DFT results

DFT (PBEsol) run on orthorhombic lead hafnium tin oxide (Pb2HfSnO6) (space group Pmm2), +1.6% axial strain along [100] at fixed cross-section (remark: doubtful) finished: mean electron effective mass = 0.34 electron masses
LAK run on GaAlN2 (space group P3m1), -3.6% biaxial strain in the (0001) plane, other dimensions held finished: mean electron effective mass = 0.29 electron masses
mBJ run on Sr3HfTi2O9 (space group Cmmm), +2% biaxial strain in the (001) plane finished: mean electron effective mass = 1.02 electron masses
rev-vdW-DF2 run on h-BN (space group P63/mmc), +2% biaxial strain in the (0001) plane finished: mean electron effective mass = 0.52 electron masses
rev-vdW-DF2 run on orthorhombic Pb4SSe3 (space group Pmm2) (remark: doubtful) finished: mean electron effective mass = 0.14 electron masses
r2SCAN+D3(BJ) run on orthorhombic LiSiH3O3 (space group Pna21) finished: mean electron effective mass = 1.13 electron masses
DFT (r2SCAN) run on Mg4SnO5 (space group R-3m) finished: mean electron effective mass = 0.68 electron masses
WC run on rhombohedral yttrium scandium aluminum oxide (Y2ScAlO6) (space group R-3) finished: mean electron effective mass = 0.85 electron masses
DFT (PBE) run on monoclinic gallium aluminum nitride (Ga5AlN6) (space group Cm), under uniaxial strain of -3.6% in the [010] direction finished: mean electron effective mass = 0.19 electron masses
DFT (r2SCAN) run on rhombohedral Cd4ZnS3Se2 (space group R3m), biaxially strained by +2.4% in the (0001) plane, cell otherwise fixed finished: mean electron effective mass = 0.12 electron masses
PBE+D3(BJ) run on monoclinic Al3As2Sb (space group Pm) finished: mean electron effective mass = 0.12 electron masses
PBE+D3(BJ) run on Mg2HgSeTe2 (space group P3m1) finished: mean electron effective mass = 0.09 electron masses
rev-vdW-DF2 run on monoclinic Sc4Se3Te3 (space group C2/m) (remark: doubtful) finished: mean electron effective mass = 0.34 electron masses
DFT (PBE) run on orthorhombic dicesium trisulfide (space group Cmc21) finished: mean electron effective mass = 0.71 electron masses
LDA (VWN) run on cubic potassium selenide (space group Fm-3m), lattice fixed to that of K2Te finished: mean electron effective mass = 0.30 electron masses
PBE+D3 run on AgAsBr4 (space group C2/m) finished: mean electron effective mass = 0.56 electron masses
DFT (PBEsol) run on rhombohedral magnesium cadmium tin oxide (MgCdSn2O6) (space group R3), (0001)-plane biaxial strain: +2% finished: mean electron effective mass = 0.21 electron masses
PBE+D3(BJ) run on orthorhombic antimony selenoiodide (space group Pnma), under uniaxial strain of +0.5% in the [100] direction finished: mean electron effective mass = 0.26 electron masses
DFT (PBEsol) run on orthorhombic hafnium germanate (space group Cmmm) finished: mean electron effective mass = 0.34 electron masses
DFT (PBEsol) run on InCr3O4Cl4, sheet, +1.5% biaxial strain in its plane finished: mean electron effective mass = 0.79 electron masses
PBE+D3(BJ) run on In3GaSe2S2 (space group R3m) finished: mean electron effective mass = 0.11 electron masses
r2SCAN+rVV10+SOC run on rhombohedral SnGeSeTe (space group R3m) finished: mean electron effective mass = 0.22 electron masses
DFT (r2SCAN) run on monoclinic zirconia (space group C2/m), lattice fixed to that of TiO2 (remark: doubtful: a control may not isolate what it is meant to, or may not be quite as described) finished: mean electron effective mass = 1.55 electron masses
PBE+D3 run on rhombohedral lithium indium oxide (space group R-3m) finished: mean electron effective mass = 0.32 electron masses
r2SCAN+D3(BJ) run on trigonal InSbCl3I3 (space group P3), lattice fixed to that of BiSbCl3I3 (remark: doubtful) finished: mean electron effective mass = 0.85 electron masses
PBEsol+D3(BJ) run on Ga2BP3 (space group Imm2), +3% biaxial strain in the (001) plane, other dimensions held finished: mean electron effective mass = 0.33 electron masses
DFT (PBE) run on InSc4N5 (space group R-3m) finished: mean electron effective mass = 0.39 electron masses
DFT (PBE) run on tetragonal tungsten molybdenum oxide (W3MoO12) (space group P4mm), pressurized to 8 GPa (remark: doubtful) finished: mean electron effective mass = 0.23 electron masses
DFT (r2SCAN) run on trigonal lanthanum yttrium lutetium oxide (La2YLuO6) (space group P3m1), (0001)-plane biaxial strain: -3% finished: mean electron effective mass = 1.50 electron masses
GLLB-SC run on monoclinic gallium aluminum sulfide (GaAlS3) (space group Cc), (001)-plane biaxial strain: -0.75% finished: mean electron effective mass = 0.39 electron masses
DFT (PBEsol) run on monoclinic scandium indium aluminum nitride (Sc3InAlN5) (space group Cm), (100)-plane biaxial strain: +1.2% finished: mean electron effective mass = 0.46 electron masses
DFT (PBEsol) run on rhombohedral Al4AsSb3 (space group R3m) finished: mean electron effective mass = 0.10 electron masses